Simulation summary

Q: What does DFT (PBE) give for wolframite-type scandium orthotantalate (+3% [001] uniaxial strain)?
A: The hole effective mass mh* harmonically averaged over directions is 3.587 m_e, the strain energy Es is 6.897 meV per atom and the axial stress under uniaxial loading (tensile positive) is 6.445 GPa.

Task: estimate the DFT (PBE) result for YLuSi₂O₇ [C2] (at the lattice parameters of LuInSi₂O₇) (remark: doubtful).
Answer: hole effective mass mh* harmonically averaged over directions 2.859 m_e

Q: What does DFT-LDA give for cubic perovskite lead metastannate (remark: doubtful)?
A: The hole effective mass mh* harmonically averaged over directions is 1.251 m_e.

Task: estimate the r2SCAN+rVV10 result for WMo₃Se₂Te₆ [P3m1] (+1.2% (0001) biaxial strain) (remark: doubtful: the gap is so narrow that the bands may be inverted).
Answer: hole effective mass mh* harmonically averaged over directions 1.409 m_e

Task: estimate the r2SCAN meta-GGA result for CdHgZnTe3 [Imm2].
Answer: hole effective mass mh* harmonically averaged over directions 0.134 m_e

Task: estimate the r2SCAN meta-GGA result for Sc₄InN₅ [Immm] (+2.4% [001] uniaxial strain).
Answer: hole effective mass mh* harmonically averaged over directions 0.466 m_e, strain energy Es 6.940 meV per atom and axial stress under uniaxial loading (tensile positive) 8.040 GPa

Task: estimate the DFT (PBEsol) result for Ga₃Al₂N₅ [R3m] (+0.75% (0001) biaxial strain).
Answer: hole effective mass mh* harmonically averaged over directions 0.539 m_e, strain energy Es 1.736 meV per atom and average of the two in-plane principal stresses (tension taken as positive) 3.420 GPa

Task: estimate the PBE+D3 result for AlBNAs [P-6m2] (+0.5% biaxial strain in the (0001) plane).
Answer: hole effective mass mh* harmonically averaged over directions 1.016 m_e, strain energy Es 1.224 meV per atom and average of the two in-plane principal stresses (tension taken as positive) 2.470 GPa

Q: What does PBE+D3(BJ) give for InPS₂Te₂ [C2] (-1% (001) biaxial strain) (remark: doubtful: the gap is so narrow that the bands may be inverted)?
A: The hole effective mass mh* harmonically averaged over directions is 0.643 m_e.

Q: What does vdW-DF2 give for YInAlN3 [C2/m]?
A: The hole effective mass mh* harmonically averaged over directions is 0.649 m_e.

Q: What does DFT (PBE) give for ScY2AlN4 [P-42m]?
A: The hole effective mass mh* harmonically averaged over directions is 1.251 m_e, the polycrystalline shear modulus in the Voigt-Reuss-Hill approximation is 37.25 GPa, the polycrystalline Young's modulus (Hill) is 102.0 GPa, the c11 is 171.6 GPa and the c12 is 108.8 GPa.

Task: estimate the DFT (PBE) result for Al₄MgZnO₈ [F4̄3m] (+1% (111) biaxial strain).
Answer: hole effective mass mh* harmonically averaged over directions 1.035 m_e, strain energy Es 2.363 meV per atom and average of the two in-plane principal stresses (tension taken as positive) 4.028 GPa

Q: What does DFT (PBEsol) give for GaB2Al3P6 [P31m]?
A: The hole effective mass mh* harmonically averaged over directions is 0.400 m_e.

Task: estimate the DFT (PBE) result for CsAuF₂ [R3̄m] (remark: doubtful).
Answer: hole effective mass mh* harmonically averaged over directions 2.203 m_e

Q: What does rev-vdW-DF2 give for rhombohedral Pb₃P₂O₈?
A: The hole effective mass mh* harmonically averaged over directions is 1.753 m_e.

Task: estimate the TASK result for AgTlTe [Pnma] (remark: doubtful).
Answer: hole effective mass mh* harmonically averaged over directions 0.571 m_e

Task: estimate the DFT (PBE) result for Pb₂TiSnO₆ [Pmm2].
Answer: hole effective mass mh* harmonically averaged over directions 0.617 m_e

Q: What does DFT (PBEsol) give for delafossite ScCuO₂ [R3̄m] (external pressure of 4.5 GPa) (remark: doubtful)?
A: The hole effective mass mh* harmonically averaged over directions is 0.854 m_e.

Task: estimate the DFT (PBEsol) result for Cd₃HgS₄ [P3m1].
Answer: hole effective mass mh* harmonically averaged over directions 0.204 m_e

Task: estimate the PBE+D3(BJ) result for PAsO₄ [Pnma] (-0.8% (001) biaxial strain).
Answer: hole effective mass mh* harmonically averaged over directions 2.803 m_e, strain energy Es 0.497 meV per atom and average of the two in-plane principal stresses (tension taken as positive) -0.746 GPa

Q: What does r2SCAN+D3(BJ) give for AlGa₃O₆ [R3] (-1.5% (0001) biaxial strain)?
A: The hole effective mass mh* harmonically averaged over directions is 1.386 m_e.

Task: estimate the PW91 result for Mg₂CdZnS₄ [P3m1] (at the lattice parameters of Mg₂CdZnSe₄).
Answer: hole effective mass mh* harmonically averaged over directions 0.553 m_e

Task: estimate the mBJ result for Al2PAs [R3m].
Answer: hole effective mass mh* harmonically averaged over directions 0.345 m_e

Q: What does DFT (PBEsol) give for MgCd2ZnS4 [P3m1]?
A: The hole effective mass mh* harmonically averaged over directions is 0.472 m_e.

Q: What does DFT-LDA give for a free-standing 2D crystal of Sn₂Ge₂SeTe₃ (+1.6% in-plane biaxial strain)?
A: The hole effective mass mh* harmonically averaged over directions is 0.152 m_e, the strain energy Es is 4.136 meV per atom and the mean normal membrane stress (tension positive) is 1.692 N/m.

Task: estimate the DFT (PBEsol) result for Na₄MoWO₈ [F4̄3m] (-1.2% [110] uniaxial strain) (remark: doubtful).
Answer: hole effective mass mh* harmonically averaged over directions 5.070 m_e

Q: What does GLLB-SC give for Na₂Zn₂O₃ [P4₃2₁2]?
A: The hole effective mass mh* harmonically averaged over directions is 1.267 m_e.

Task: estimate the DFT-LDA result for InGa3P4 [R3m].
Answer: hole effective mass mh* harmonically averaged over directions 0.209 m_e

Q: What does DFT (PBEsol) give for Mg₂ZnO₃ [Immm] (+4.5% (001) biaxial strain, out-of-plane dimension fixed) (remark: doubtful)?
A: The hole effective mass mh* harmonically averaged over directions is 2.916 m_e.

Task: estimate the DFT (PBEsol) result for RbH₈InN₄ [P4/n] (-1.5% (001) biaxial strain) (remark: doubtful).
Answer: hole effective mass mh* harmonically averaged over directions 3.064 m_e

Q: What does SCC-DFTB (tight binding) give for hexagonal diamond elemental silicon (+1% (101̄0) biaxial strain, out-of-plane dimension fixed)?
A: The hole effective mass mh* harmonically averaged over directions is 0.188 m_e, the strain energy Es is 3.034 meV per atom and the average of the two in-plane principal stresses (tension taken as positive) is 2.342 GPa.
As measured, unstrained Si (phase not stated) has a hole mass of 0.16 m_e (smallest effective mass).

Q: What does DFT-LDA give for SnO₂ (tin(IV) oxide) [P3₂21] (remark: doubtful)?
A: The hole effective mass mh* harmonically averaged over directions is 0.969 m_e.